Calculated properties

When a Zn atom (bonded to 4 O at 1.91 to 2.06 Å) in a-InGaZnO4 model prepared by cooling at 270 K/ps (defect-free, quenched sample 3) is calculated with LAK on r²SCAN geometries (remark: such values missed their lab check; a learned potential made the glass), the QCC C_Q for Zn-67 is -19.0 MHz.